Compound  Case  Method  Tungsten 5d content of the orbital containing the added electron in the fragmented negative ion [%]  Fluorine 2p content of the orbital containing the added electron in the fragmented negative ion [%]  Contribution from outside the free atoms' occupied shells to the added electron's orbital in the fragmented anion [%]  r_rms of the excess-electron orbital (fragmented anion) [Å]
gaseous WF6(NMe3)  name: hexafluoro(trimethylamine)tungsten  ωB97M-V//ωB97X-D3(BJ)  65  28  7  1.3